{"compound": "Ca2IrRhZn4", "space_group": "No. 38", "method": "HSE06", "remark": "doubtful: the cell and its end members may not have kept one structure", "ΔE_mix vs. Cmcm CaRhZn2 and Cmcm CaIrZn2 [meV/atom]": -1.361}